First-principles data

DFT (r2SCAN) run on Pt₂CuAl (space group No. 47) finished: density of states within about 0.2 eV of the Fermi level = 0.224 states/eV per atom, Drude plasma energy (mean over directions) = 6.401 eV, resistivity times mean free path, ρλ (mean over directions) = 12.21 10⁻¹⁶ Ω m², energy relative to the I4/mmm structure = 22.01 meV/atom
DFT (PBEsol) run on MnZn₅ (space group No. 65) finished: density of states within about 0.2 eV of the Fermi level = 0.420 states/eV per atom, spin polarisation near the Fermi level = -30.85 %, shear modulus (Hill average) = 51.91 GPa, Young's modulus (Hill average) = 134.1 GPa, largest spin moment on one atom = 2.739 μB, Poisson's ratio (Hill average) = 0.292
DFT (PBEsol) run on SnGe (space group No. 164) finished: density of states within about 0.2 eV of the Fermi level = 0.243 states/eV per atom, mean Fermi velocity = 4.468 10⁵ m/s, Drude plasma energy (mean over directions) = 2.670 eV, Drude plasma energy (in the basal plane) = 2.943 eV, Drude plasma energy (along c) = 2.015 eV, resistivity times mean free path, ρλ (mean over directions) = 38.42 10⁻¹⁶ Ω m²
PBEsol+SOC run on MnAu₅ (space group No. 189) finished: density of states within about 0.2 eV of the Fermi level = 0.423 states/eV per atom, largest spin moment on one atom = 4.006 μB, largest orbital moment on one atom, in size = 0.061 μB
r2SCAN+SOC run on AgAuTe₂ (space group No. 12) finished: density of states within about 0.2 eV of the Fermi level = 0.226 states/eV per atom, mean Fermi velocity = 5.221 10⁵ m/s
DFT (PBEsol) run on GaBNP (space group No. 156) finished: density of states within about 0.2 eV of the Fermi level = 0.206 states/eV per atom
DFT (PBEsol) run on HfZrAg2Cu2Al2 (space group P-4m2), on the lattice of HfZrPd2Cu2Al2 finished: density of states within about 0.2 eV of the Fermi level = 0.333 states/eV per atom
DFT (LDA) run on 2H-TaSe₂ (space group No. 194), +1.6% uniaxial strain along [1-100], other dimensions held finished: density of states within about 0.2 eV of the Fermi level = 0.849 states/eV per atom